First-principles data

According to PBE0-D3(BJ)/SMD//B3LYP-D4 with no outer waters, the aqueous conversion of [Mn(C2H6O7P2)(H2O)4] (octahedral, sextet, ligand bound by 2 phosphoryl O, protonated at alcohol O and phosphoryl O ×2) to [Mn(C2H6O7P2)(H2O)3] (trigonal bipyramidal, sextet, ligand bound by 2 phosphoryl O, protonated at alcohol O and phosphoryl O ×2) (balanced by liquid water; ligand, in any protonation state: 1-hydroxyethane-1,1-diphosphonate) (remark: not checked against measurements) has a ΔG⦵ at 25 °C of 9.7 kJ mol⁻¹.

At the ωB97M-V/SMD//B3LYP-D4 with no outer waters level, the aqueous conversion of [Sr(NO3)(H2O)8]⁺ (capped square antiprismatic, singlet, ligand bound by 1 O) to [Sr(NO3)(H2O)7]⁺ (tricapped trigonal prismatic, singlet, ligand bound by 2 O) (balanced by liquid water; ligand, in any protonation state: nitrate) (remark: not checked against measurements) shows a ΔG⦵ at 25 °C of -15.8 kJ mol⁻¹.

According to r2SCAN-D4/SMD//B3LYP-D4 with no outer waters, the aqueous conversion of [Co(NH3)3(H2O)3]²⁺ (octahedral, quartet) to [Co(NH3)3(H2O)3]²⁺ (octahedral, doublet) (remark: not checked against measurements) has a ΔG⦵ at 25 °C of 18.7 kJ mol⁻¹.

According to LC-ωPBE-D3(BJ)/SMD//B3LYP-D4 with no outer waters, the aqueous conversion of [As(HO2)3(OH)3]⁻ (octahedral, singlet, ligand bound by 3 O, protonated at O ×3) to [AsO(HO2)3(OH)]⁻ (trigonal bipyramidal, singlet, ligand bound by 3 O, protonated at O ×3) (balanced by liquid water; ligand, in any protonation state: peroxide) (remark: not checked against measurements) has a ΔG⦵ at 25 °C of 3.0 kJ mol⁻¹.